Computed values

At the r2SCAN+rVV10 level, monoclinic Pb2HgS3 (space group C2/m, monoclinic) shows an avg. Bader vol. (Pb) of 24.4 Å3, an avg. Bader vol. (Hg) of 22.5 Å3 and an avg. Bader vol. (S) of 26.4 Å3.
At the r2SCAN+U level, triclinic KCo(CO3)(PO4) (space group P-1, triclinic) shows a VBM offset between the two spin channels of 0.10 eV and an E_CBM(opposite spin) − E_CBM of 0.45 eV.
At the DFT (r2SCAN) level, orthorhombic Pd4SnB (space group Cmc21, orthorhombic) shows an absorption cross section per unit volume of a small sphere in water from 400 to 700 nm of 22 μm²/μm³ and an absorption cross section per unit volume of a small sphere in water from 700 to 1350 nm of 5.6 μm²/μm³.
At the DFT (r2SCAN) level, BaMgZn4Al2 (space group R-3m) shows a L* of 84, an a* coordinate in CIELAB color space of 1, a CIE 1976 b* coordinate of -5 and a CIELAB chroma of 5.
According to DFT (r2SCAN), tetragonal TaRhPd (space group I4mm, tetragonal) has a calculated energy gap of 0.00 eV.
At the DFT (r2SCAN) level, hexagonal La2Cu2SnGe (space group P-6m2, hexagonal) shows a bulk elastic modulus of 76 GPa.
According to r2SCAN+rVV10, RbPH2Cl8 (space group P-1) has a chlorine 3p band centre (filled states only, valence band top at zero) of -1.92 eV.
At the DFT (r2SCAN) level, orthorhombic BaZnGa2Ge (space group Imm2, orthorhombic) shows a bulk elastic modulus of 56 GPa.